Q: What does DFT (r2SCAN) give for Rb3HTe2O8 (C2/m, no. 12)?
A: The energy of formation is -1.35 eV per atom.